Relaxed structures from a DFT study of C on B's site next to a vacancy of N in BN (F-43m)

They can include metastable forms, forms that only their symmetry keeps from distorting, and reference structures, such as a clean host or a free molecule. Many lattices were held, and may come from another functional. Learned potentials proposed many of the starting structures, and made any amorphous part.

A supercell with the defect (47 B, 1 C and 47 N atoms, charge +1, net moment 1 μB), relaxed in r2SCAN:
95
Lattice="7.2196 -3.6098 3.6098 7.2196 -1.8049 -5.4147 0 9.0245 -1.8049" pbc="T T T"
B 7.22 7.213 -7.216
B 7.218 1.806 -5.421
B 9.029 3.622 -5.429
B 7.214 5.416 -5.414
B 5.412 7.22 -5.413
N 8.117 -0.901 -4.516
N 6.308 0.902 -4.526
N 9.929 0.908 -4.516
N 8.133 2.718 -4.52
N 6.318 4.51 -4.517
N 9.935 4.567 -4.52
N 4.514 6.317 -4.512
B 9.004 -1.785 -3.589
B 7.212 0.005 -3.613
B 10.824 0.008 -3.61
B 5.412 1.803 -3.611
B 9.026 1.812 -3.616
B 12.639 1.807 -3.611
B 7.221 3.612 -3.614
B 10.842 3.624 -3.615
B 5.416 5.411 -3.618
B 9.005 5.438 -3.589
B 3.613 7.215 -3.606
C 10.752 -3.528 -3.528
N 8.114 -2.699 -2.702
N 11.676 -2.714 -2.714
N 6.314 -0.9 -2.705
N 9.918 -0.891 -2.701
N 13.525 -0.915 -2.712
N 4.512 0.898 -2.701
N 8.12 0.909 -2.712
N 11.731 0.909 -2.714
N 2.709 2.708 -2.701
N 6.321 2.705 -2.711
N 9.931 2.721 -2.721
N 13.536 2.709 -2.71
N 4.521 4.508 -2.711
N 8.124 4.514 -2.706
N 2.735 6.318 -2.682
N 6.317 6.31 -2.707
B 12.62 -3.622 -1.81
B 7.218 -1.796 -1.807
B 10.805 -1.784 -1.784
B 5.418 0.001 -1.803
B 9.016 0.011 -1.803
B 12.63 0 -1.809
B 3.612 1.801 -1.798
B 7.221 1.806 -1.807
B 10.83 1.812 -1.81
B 1.804 3.609 -1.809
B 5.419 3.601 -1.809
B 9.029 3.613 -1.804
B 3.616 5.371 -1.847
B 7.224 5.413 -1.803
B 1.81 7.204 -1.791
N 11.731 -4.51 -0.904
N 9.919 -2.699 -0.891
N 4.511 -0.93 -0.877
N 8.116 -0.899 -0.898
N 11.727 -0.903 -0.904
N 2.712 0.89 -0.889
N 6.316 0.901 -0.9
N 9.927 0.908 -0.901
N 0.905 2.708 -0.904
N 4.516 2.707 -0.903
N 8.131 2.709 -0.897
N 2.735 4.536 -0.901
N 6.323 4.508 -0.907
N 9.931 4.51 -0.896
N 0.903 6.315 -0.902
B 10.826 -3.608 0.008
B 5.455 -1.807 -0.044
B 9.018 -1.801 0.011
B 3.622 -0.005 0.014
B 7.214 0 -0.005
B 10.826 -0.004 -0.004
B 1.806 1.806 0.001
B 5.414 1.806 -0.001
B 9.027 1.798 0.003
B 3.613 3.613 -0.005
B 7.232 3.599 0.006
B 5.46 5.367 0.001
N 8.122 -2.71 0.909
N 6.292 -0.93 0.907
N 4.511 0.9 0.904
N 8.12 0.899 0.906
N 6.318 2.708 0.902
N 4.511 4.536 0.876
N 8.134 4.508 0.915
N 2.715 -0.91 0.956
B 9.029 -3.613 1.812
B 7.216 -1.809 1.802
B 5.399 -0.005 1.792
B 7.212 1.799 1.803
N 6.296 -2.707 2.682

A supercell with the defect (47 B, 1 C and 47 N atoms, charge +1, net moment 1 μB), relaxed in HSE06:
95
Lattice="7.2196 -3.6098 3.6098 7.2196 -1.8049 -5.4147 0 9.0245 -1.8049" pbc="T T T"
B 7.22 7.214 -7.217
B 7.219 1.806 -5.421
B 9.029 3.622 -5.429
B 7.214 5.416 -5.415
B 5.413 7.22 -5.413
N 8.117 -0.901 -4.516
N 6.307 0.902 -4.527
N 9.93 0.908 -4.517
N 8.133 2.718 -4.52
N 6.318 4.51 -4.517
N 9.936 4.569 -4.521
N 4.514 6.317 -4.513
B 9.003 -1.784 -3.589
B 7.211 0.005 -3.613
B 10.825 0.008 -3.61
B 5.412 1.803 -3.611
B 9.026 1.812 -3.616
B 12.638 1.807 -3.612
B 7.221 3.611 -3.614
B 10.842 3.625 -3.616
B 5.416 5.41 -3.618
B 9.004 5.438 -3.588
B 3.614 7.215 -3.606
C 10.742 -3.52 -3.52
N 8.114 -2.699 -2.702
N 11.674 -2.715 -2.715
N 6.314 -0.9 -2.706
N 9.918 -0.891 -2.701
N 13.525 -0.915 -2.713
N 4.512 0.898 -2.701
N 8.12 0.909 -2.712
N 11.731 0.909 -2.714
N 2.709 2.708 -2.701
N 6.321 2.705 -2.712
N 9.932 2.721 -2.721
N 13.536 2.71 -2.71
N 4.522 4.508 -2.712
N 8.124 4.514 -2.707
N 2.735 6.318 -2.682
N 6.319 6.309 -2.708
B 12.62 -3.622 -1.811
B 7.218 -1.797 -1.807
B 10.805 -1.783 -1.784
B 5.418 0 -1.802
B 9.016 0.011 -1.802
B 12.63 0 -1.809
B 3.612 1.801 -1.798
B 7.221 1.805 -1.807
B 10.83 1.812 -1.81
B 1.805 3.609 -1.808
B 5.42 3.601 -1.81
B 9.029 3.613 -1.804
B 3.617 5.37 -1.848
B 7.225 5.412 -1.803
B 1.811 7.204 -1.791
N 11.731 -4.51 -0.904
N 9.919 -2.699 -0.891
N 4.511 -0.93 -0.878
N 8.117 -0.9 -0.898
N 11.728 -0.903 -0.904
N 2.712 0.889 -0.889
N 6.316 0.9 -0.9
N 9.928 0.908 -0.901
N 0.905 2.708 -0.904
N 4.516 2.707 -0.903
N 8.131 2.708 -0.898
N 2.735 4.536 -0.901
N 6.324 4.507 -0.908
N 9.932 4.51 -0.897
N 0.903 6.315 -0.902
B 10.826 -3.608 0.008
B 5.456 -1.809 -0.045
B 9.018 -1.8 0.011
B 3.622 -0.006 0.014
B 7.214 -0.001 -0.004
B 10.826 -0.004 -0.004
B 1.806 1.806 0
B 5.414 1.806 -0.001
B 9.027 1.798 0.004
B 3.614 3.613 -0.005
B 7.232 3.599 0.005
B 5.461 5.366 -0.001
N 8.122 -2.71 0.908
N 6.292 -0.93 0.906
N 4.511 0.9 0.904
N 8.121 0.899 0.906
N 6.318 2.708 0.902
N 4.512 4.536 0.876
N 8.134 4.507 0.915
N 2.716 -0.911 0.958
B 9.029 -3.613 1.811
B 7.217 -1.809 1.802
B 5.398 -0.006 1.792
B 7.212 1.799 1.803
N 6.297 -2.707 2.682

A supercell with the defect (47 B, 1 C and 47 N atoms, charge +1, net moment 1 μB), relaxed in PBEsol:
95
Lattice="7.2196 -3.6098 3.6098 7.2196 -1.8049 -5.4147 0 9.0245 -1.8049" pbc="T T T"
B 7.219 7.214 -7.218
B 7.219 1.806 -5.421
B 9.03 3.622 -5.428
B 7.214 5.416 -5.415
B 5.412 7.22 -5.414
N 8.116 -0.901 -4.517
N 6.308 0.902 -4.526
N 9.929 0.907 -4.517
N 8.133 2.718 -4.52
N 6.318 4.51 -4.517
N 9.937 4.567 -4.522
N 4.514 6.317 -4.513
B 9.004 -1.785 -3.59
B 7.211 0.005 -3.613
B 10.825 0.008 -3.61
B 5.412 1.803 -3.611
B 9.026 1.811 -3.616
B 12.637 1.808 -3.612
B 7.221 3.611 -3.614
B 10.84 3.625 -3.616
B 5.416 5.41 -3.618
B 9.006 5.438 -3.589
B 3.613 7.215 -3.607
C 10.75 -3.527 -3.527
N 8.114 -2.7 -2.703
N 11.675 -2.717 -2.716
N 6.314 -0.901 -2.705
N 9.918 -0.891 -2.701
N 13.525 -0.915 -2.712
N 4.512 0.898 -2.701
N 8.12 0.908 -2.712
N 11.731 0.909 -2.714
N 2.71 2.709 -2.701
N 6.321 2.705 -2.711
N 9.931 2.721 -2.721
N 13.535 2.71 -2.711
N 4.522 4.509 -2.71
N 8.124 4.513 -2.707
N 2.735 6.319 -2.682
N 6.318 6.308 -2.707
B 12.62 -3.621 -1.811
B 7.218 -1.797 -1.807
B 10.805 -1.784 -1.785
B 5.417 0 -1.801
B 9.016 0.011 -1.802
B 12.63 0 -1.809
B 3.612 1.801 -1.798
B 7.221 1.805 -1.806
B 10.83 1.812 -1.81
B 1.805 3.61 -1.808
B 5.419 3.601 -1.809
B 9.029 3.613 -1.804
B 3.617 5.372 -1.846
B 7.225 5.413 -1.803
B 1.811 7.206 -1.791
N 11.731 -4.51 -0.904
N 9.92 -2.7 -0.891
N 4.51 -0.93 -0.877
N 8.117 -0.9 -0.898
N 11.728 -0.903 -0.904
N 2.712 0.889 -0.889
N 6.316 0.9 -0.899
N 9.928 0.908 -0.901
N 0.906 2.708 -0.904
N 4.516 2.707 -0.903
N 8.131 2.708 -0.897
N 2.736 4.536 -0.901
N 6.323 4.508 -0.908
N 9.931 4.51 -0.897
N 0.903 6.315 -0.902
B 10.826 -3.608 0.008
B 5.454 -1.809 -0.043
B 9.019 -1.8 0.011
B 3.62 -0.006 0.014
B 7.214 -0.001 -0.003
B 10.826 -0.004 -0.004
B 1.806 1.806 0
B 5.414 1.806 -0.001
B 9.028 1.798 0.005
B 3.613 3.612 -0.005
B 7.232 3.6 0.006
B 5.459 5.368 -0.001
N 8.123 -2.71 0.908
N 6.292 -0.931 0.907
N 4.511 0.9 0.904
N 8.12 0.899 0.906
N 6.318 2.708 0.902
N 4.51 4.537 0.875
N 8.134 4.508 0.914
N 2.717 -0.912 0.956
B 9.029 -3.613 1.811
B 7.218 -1.809 1.803
B 5.398 -0.006 1.793
B 7.212 1.8 1.804
N 6.296 -2.706 2.682

A supercell with the defect (47 B, 1 C and 47 N atoms, charge +1, net moment 1 μB), relaxed in RPBE:
95
Lattice="7.2196 -3.6098 3.6098 7.2196 -1.8049 -5.4147 0 9.0245 -1.8049" pbc="T T T"
B 7.219 1.806 -5.421
B 9.029 3.622 -5.428
B 7.214 5.416 -5.415
B 5.412 7.22 -5.413
N 8.116 -0.901 -4.517
N 6.308 0.902 -4.526
N 9.929 0.908 -4.517
N 8.133 2.718 -4.52
N 6.318 4.51 -4.517
N 9.937 4.565 -4.522
N 4.514 6.317 -4.513
B 9.004 -1.785 -3.589
B 7.211 0.005 -3.613
B 10.825 0.008 -3.61
B 5.412 1.803 -3.61
B 9.026 1.811 -3.616
B 12.637 1.809 -3.614
B 7.221 3.611 -3.614
B 10.841 3.624 -3.616
B 5.416 5.41 -3.618
B 9.006 5.438 -3.59
B 3.613 7.215 -3.606
C 10.755 -3.532 -3.532
N 8.113 -2.7 -2.702
N 11.677 -2.716 -2.715
N 6.314 -0.901 -2.705
N 9.918 -0.891 -2.701
N 13.525 -0.915 -2.712
N 4.512 0.897 -2.7
N 8.12 0.908 -2.712
N 11.73 0.91 -2.714
N 2.71 2.709 -2.701
N 6.321 2.705 -2.711
N 9.931 2.721 -2.721
N 13.535 2.71 -2.711
N 4.523 4.51 -2.709
N 8.124 4.513 -2.707
N 2.737 6.319 -2.68
N 6.317 6.308 -2.706
B 12.62 -3.621 -1.811
B 7.216 -1.797 -1.805
B 10.805 -1.784 -1.785
B 5.417 -0.002 -1.8
B 9.016 0.011 -1.802
B 12.63 0 -1.81
B 3.612 1.801 -1.798
B 7.221 1.805 -1.806
B 10.83 1.812 -1.81
B 1.806 3.611 -1.808
B 5.419 3.601 -1.809
B 9.029 3.613 -1.804
B 3.625 5.378 -1.84
B 7.225 5.413 -1.804
B 1.81 7.205 -1.791
N 11.731 -4.51 -0.904
N 9.92 -2.7 -0.891
N 4.51 -0.932 -0.875
N 8.116 -0.9 -0.897
N 11.728 -0.903 -0.903
N 2.712 0.889 -0.889
N 6.316 0.9 -0.899
N 9.928 0.908 -0.901
N 0.906 2.709 -0.904
N 4.516 2.707 -0.903
N 8.131 2.709 -0.897
N 2.738 4.538 -0.9
N 6.322 4.509 -0.909
N 9.931 4.51 -0.896
N 0.902 6.316 -0.902
B 10.826 -3.608 0.008
B 5.448 -1.817 -0.036
B 9.018 -1.8 0.011
B 3.621 -0.006 0.014
B 7.213 -0.002 -0.003
B 10.826 -0.003 -0.003
B 1.806 1.806 0
B 5.414 1.806 -0.001
B 9.028 1.798 0.006
B 3.613 3.613 -0.005
B 7.231 3.601 0.006
B 5.453 5.375 -0.01
N 8.123 -2.71 0.908
N 6.29 -0.933 0.908
N 4.511 0.901 0.904
N 8.12 0.899 0.907
N 6.317 2.709 0.902
N 4.51 4.539 0.873
N 8.133 4.508 0.914
N 2.716 -0.912 0.954
B 9.029 -3.613 1.811
B 7.217 -1.808 1.803
B 5.399 -0.006 1.793
B 7.212 1.8 1.803
B 7.218 5.409 1.806
N 6.294 -2.706 2.68
